First-principles data

Q: What does scalar-relativistic ωB97M-V give for a two-atom system of uncharged Zn and Pd in free space (pair energy minus the sum of the isolated-atom energies, lowest state found) (remark: not checked against measurements)?
A: The interaction energy (1.3 Å apart) is 37.84 eV, the interaction energy (1.4 Å apart) is 23.45 eV, the interaction energy (1.5 Å apart) is 14.27 eV, the interaction energy (1.6 Å apart) is 8.412 eV, the interaction energy (1.8 Å apart) is 2.320 eV and the interaction energy (2 Å apart) is -0.028 eV.

Task: estimate the scalar-relativistic MP2 result for a pair of neutral Cl atoms in vacuum (pair energy minus the sum of the isolated-atom energies, lowest state found) (remark: not checked against measurements).
Answer: interaction energy (1.4 Å apart) 7.875 eV, interaction energy (1.5 Å apart) 3.218 eV, interaction energy (1.6 Å apart) 0.399 eV, interaction energy (1.8 Å apart) -2.116 eV and interaction energy (2 Å apart) -2.578 eV

Task: estimate the scalar-relativistic r2SCAN result for an isolated pair of neutral Sr and Re atoms (lowest electronic state found, relative to the separate atoms) (remark: not checked against measurements).
Answer: interaction energy (0.8 Å apart) 596.9 eV, interaction energy (0.9 Å apart) 366.3 eV and interaction energy (1 Å apart) 227.7 eV

Q: What does scalar-relativistic MP2 give for a two-atom system of uncharged Cl and Kr in free space (pair energy minus the sum of the isolated-atom energies, lowest state found) (remark: not checked against measurements)?
A: The interaction energy (2.6 Å apart) is 0.276 eV and the interaction energy (2.8 Å apart) is 0.108 eV.

Task: estimate the scalar-relativistic ωB97M-V result for a two-atom system of uncharged F and Tc in free space (pair energy minus the sum of the isolated-atom energies, lowest state found) (remark: not checked against measurements).
Answer: interaction energy (0.2 Å apart) 7365.3 eV, interaction energy (0.25 Å apart) 4589.5 eV, interaction energy (0.3 Å apart) 2988.2 eV, interaction energy (0.35 Å apart) 2032.1 eV, interaction energy (0.4 Å apart) 1438.6 eV and interaction energy (0.45 Å apart) 1050.7 eV

Task: estimate the scalar-relativistic PBE0 result for a two-atom system of uncharged He and Si in free space (pair energy minus the sum of the isolated-atom energies, lowest state found) (remark: not checked against measurements).
Answer: interaction energy (1.2 Å apart) 3.531 eV, interaction energy (1.3 Å apart) 2.333 eV, interaction energy (1.4 Å apart) 1.583 eV, interaction energy (1.5 Å apart) 1.098 eV, interaction energy (1.6 Å apart) 0.773 eV and interaction energy (1.8 Å apart) 0.388 eV

Q: What does scalar-relativistic r2SCAN give for a two-atom system of uncharged Al and Cd in free space (pair energy minus the sum of the isolated-atom energies, lowest state found) (remark: not checked against measurements)?
A: The interaction energy (1.8 Å apart) is 4.250 eV, the interaction energy (2 Å apart) is 1.687 eV, the interaction energy (2.2 Å apart) is 0.412 eV, the interaction energy (2.4 Å apart) is -0.179 eV and the interaction energy (2.6 Å apart) is -0.408 eV.

Task: estimate the scalar-relativistic r2SCAN result for a two-atom system of uncharged N and Kr in free space (pair energy minus the sum of the isolated-atom energies, lowest state found) (remark: not checked against measurements).
Answer: interaction energy (0.125 Å apart) 11778.3 eV, interaction energy (0.15 Å apart) 8482.2 eV, interaction energy (0.2 Å apart) 4895.9 eV, interaction energy (0.25 Å apart) 3157.7 eV, interaction energy (0.3 Å apart) 2131.1 eV and interaction energy (0.35 Å apart) 1460.7 eV

Task: estimate the scalar-relativistic r2SCAN result for a two-atom system of uncharged As and Hf in free space (pair energy minus the sum of the isolated-atom energies, lowest state found) (remark: not checked against measurements; lacks spin-orbit coupling, which matters here).
Answer: interaction energy (1.6 Å apart) 11.04 eV, interaction energy (1.8 Å apart) 1.867 eV, interaction energy (2 Å apart) -2.103 eV and interaction energy (2.2 Å apart) -3.376 eV

Q: What does scalar-relativistic MP2 give for an isolated pair of neutral Ti and Pb atoms (lowest electronic state found, relative to the separate atoms) (remark: not checked against measurements; lacks spin-orbit coupling, which matters here)?
A: The interaction energy (1 Å apart) is 190.5 eV, the interaction energy (1.1 Å apart) is 126.9 eV, the interaction energy (1.2 Å apart) is 85.36 eV, the interaction energy (1.3 Å apart) is 57.57 eV, the interaction energy (1.4 Å apart) is 38.97 eV and the interaction energy (1.5 Å apart) is 26.27 eV.

Task: estimate the scalar-relativistic PBE0 result for a two-atom system of uncharged Ni and Cd in free space (pair energy minus the sum of the isolated-atom energies, lowest state found) (remark: not checked against measurements).
Answer: interaction energy (1.3 Å apart) 39.25 eV, interaction energy (1.4 Å apart) 25.06 eV, interaction energy (1.5 Å apart) 16.02 eV, interaction energy (1.6 Å apart) 10.22 eV, interaction energy (1.8 Å apart) 3.910 eV and interaction energy (2 Å apart) 1.005 eV

Q: What does scalar-relativistic MP2 give for a two-atom system of uncharged P and Cl in free space (pair energy minus the sum of the isolated-atom energies, lowest state found) (remark: not checked against measurements)?
A: The interaction energy (0.45 Å apart) is 871.1 eV, the interaction energy (0.5 Å apart) is 645.6 eV, the interaction energy (0.6 Å apart) is 380.7 eV, the interaction energy (0.7 Å apart) is 242.8 eV, the interaction energy (0.8 Å apart) is 163.9 eV and the interaction energy (0.9 Å apart) is 110.8 eV.

Task: estimate the scalar-relativistic r2SCAN result for a two-atom system of uncharged Ar and Au in free space (pair energy minus the sum of the isolated-atom energies, lowest state found) (remark: not checked against measurements).
Answer: interaction energy (2.2 Å apart) 0.853 eV, interaction energy (2.4 Å apart) 0.364 eV, interaction energy (2.6 Å apart) 0.147 eV, interaction energy (2.8 Å apart) 0.045 eV and interaction energy (3 Å apart) -0.004 eV

Q: What does scalar-relativistic ωB97M-V give for a two-atom system of uncharged Kr and Rb in free space (pair energy minus the sum of the isolated-atom energies, lowest state found) (remark: not checked against measurements)?
A: The interaction energy (2.2 Å apart) is 4.286 eV, the interaction energy (2.4 Å apart) is 2.232 eV, the interaction energy (2.6 Å apart) is 1.149 eV, the interaction energy (2.8 Å apart) is 0.588 eV, the interaction energy (3 Å apart) is 0.305 eV and the interaction energy (3.25 Å apart) is 0.141 eV.

Q: What does scalar-relativistic MP2 give for an isolated pair of neutral Co and Hg atoms (lowest electronic state found, relative to the separate atoms) (remark: not checked against measurements)?
A: The interaction energy (2.2 Å apart) is 0.408 eV and the interaction energy (2.4 Å apart) is -0.076 eV.

Q: What does scalar-relativistic PBE0 give for a two-atom system of uncharged Kr and Pd in free space (pair energy minus the sum of the isolated-atom energies, lowest state found) (remark: not checked against measurements)?
A: The interaction energy (2.2 Å apart) is 0.253 eV and the interaction energy (2.4 Å apart) is -0.107 eV.

Task: estimate the scalar-relativistic PBE0 result for a two-atom system of uncharged Ge and Cd in free space (pair energy minus the sum of the isolated-atom energies, lowest state found) (remark: not checked against measurements; the basis may hold a barely bound electron too tightly).
Answer: interaction energy (0.35 Å apart) 6325.2 eV

Task: estimate the scalar-relativistic LDA result for a two-atom system of uncharged Be and Re in free space (pair energy minus the sum of the isolated-atom energies, lowest state found) (remark: not checked against measurements).
Answer: interaction energy (0.45 Å apart) 653.1 eV, interaction energy (0.5 Å apart) 475.7 eV and interaction energy (0.6 Å apart) 266.6 eV

Task: estimate the scalar-relativistic ωB97M-V result for a two-atom system of uncharged Co and In in free space (pair energy minus the sum of the isolated-atom energies, lowest state found) (remark: not checked against measurements).
Answer: interaction energy (0.3 Å apart) 8351.8 eV, interaction energy (0.35 Å apart) 5626.8 eV, interaction energy (0.4 Å apart) 3918.0 eV, interaction energy (0.45 Å apart) 2827.2 eV, interaction energy (0.5 Å apart) 2053.6 eV and interaction energy (0.6 Å apart) 1081.9 eV

Task: estimate the scalar-relativistic PBE0 result for a two-atom system of uncharged H and Mo in free space (pair energy minus the sum of the isolated-atom energies, lowest state found) (remark: not checked against measurements).
Answer: interaction energy (0.6 Å apart) 63.21 eV, interaction energy (0.7 Å apart) 36.72 eV, interaction energy (0.8 Å apart) 21.62 eV, interaction energy (0.9 Å apart) 12.58 eV, interaction energy (1 Å apart) 6.937 eV and interaction energy (1.1 Å apart) 3.317 eV

Q: What does scalar-relativistic MP2 give for a two-atom system of uncharged Al and Cu in free space (pair energy minus the sum of the isolated-atom energies, lowest state found) (remark: not checked against measurements)?
A: The interaction energy (0.5 Å apart) is 744.0 eV, the interaction energy (0.6 Å apart) is 430.6 eV, the interaction energy (0.7 Å apart) is 259.1 eV, the interaction energy (0.8 Å apart) is 152.3 eV, the interaction energy (0.9 Å apart) is 89.78 eV and the interaction energy (1 Å apart) is 54.55 eV.

Q: What does scalar-relativistic PBE0 give for a two-atom system of uncharged Cu and Y in free space (pair energy minus the sum of the isolated-atom energies, lowest state found) (remark: not checked against measurements)?
A: The interaction energy (0.25 Å apart) is 11431.0 eV, the interaction energy (0.3 Å apart) is 7385.5 eV, the interaction energy (0.35 Å apart) is 4929.4 eV, the interaction energy (0.4 Å apart) is 3440.9 eV, the interaction energy (0.45 Å apart) is 2454.5 eV and the interaction energy (0.5 Å apart) is 1789.8 eV.

Task: estimate the scalar-relativistic MP2 result for a two-atom system of uncharged Cl and Ru in free space (pair energy minus the sum of the isolated-atom energies, lowest state found) (remark: not checked against measurements).
Answer: interaction energy (0.8 Å apart) 290.2 eV, interaction energy (0.9 Å apart) 173.8 eV, interaction energy (1 Å apart) 105.1 eV, interaction energy (1.1 Å apart) 64.02 eV, interaction energy (1.2 Å apart) 39.21 eV and interaction energy (1.3 Å apart) 23.62 eV

Q: What does scalar-relativistic r2SCAN give for a two-atom system of uncharged Mo and Hf in free space (pair energy minus the sum of the isolated-atom energies, lowest state found) (remark: not checked against measurements)?
A: The interaction energy (0.35 Å apart) is 10130.1 eV, the interaction energy (0.4 Å apart) is 6936.9 eV, the interaction energy (0.45 Å apart) is 4861.1 eV, the interaction energy (0.5 Å apart) is 3418.3 eV, the interaction energy (0.6 Å apart) is 1787.3 eV and the interaction energy (0.7 Å apart) is 1010.6 eV.